Crystal	Space group	Case	Functional	Remark	⁹³Nb quadrupole coupling constant e²Qq/h [MHz]
monoclinic hafnium(IV) oxide	P21/c	defect pair of Nb replacing Hf and an O vacancy defect, charge -1, spin 1, on the O site with 4 Hf at a mean 2.20 Å, about C1 symmetry, nucleus: Nb with 6 O at 2.12 to 2.26 Å, part of the defect and with the most spin	DD-PBE0 on HSE06 geometries	not checked against measurements	-29.1